First-principles data

Task: estimate the DFT-r2SCAN result for P replacing Co at the Σ11 (113)[1-10] STGB in fluorite-structure CoSi2 (1 solute atom per 0.94 nm²) (remark: not checked against measurements; the solute relaxes over 1 Å off that site).
Answer: solute binding energy at the most stable site relative to a substitutional site in bulk CoSi2, negative if bound -0.30 eV

Q: What does DFT-r2SCAN give for Sb replacing Si at the coincidence-lattice interface between Si-terminated CoSi2(111) and N-terminated TaN(0001) in the WC structure (solute on the most open Si site, one per 0.86 nm², 7:12 cell match, 10.9° rotation, TaN strain -2.2% and -2.2%) (remark: not checked against measurements; an idealized interface, with no sites tried inside the TaN; a lower structure may exist; the clean interface may be only metastable)?
A: The energy of the segregated solute minus that of the solute on a substitutional site in bulk CoSi2 is -0.73 eV.

Task: estimate the DFT-r2SCAN result for Al substituting for Co at the coincidence interface of Si-terminated CoSi2(111) with β-Si3N4(0001) (solute on the most open Co site, one per 0.49 nm², 4:1 cell match, 0° rotation, Si3N4 strain -1.2% and -1.2%) (remark: not checked against measurements; an idealized interface, with no sites tried inside the Si3N4).
Answer: energy of the segregated solute minus that of the solute on a substitutional site in bulk CoSi2 -1.18 eV

Task: estimate the r2SCAN+rVV10 result for S substituting for Co at the coincidence interface of Si-terminated CoSi2(111) with two sheets of graphene (one solute atom per 1.10 nm², matched at 3:7 surface cells, rotated by 10.9°, graphene strained by 0.1% and 0.1%) (remark: not checked against measurements; an idealized interface, with no sites tried inside the graphene; the solute relaxes over 1 Å off that site).
Answer: solute binding energy at the most stable site relative to a substitutional site in bulk CoSi2, negative if bound -1.80 eV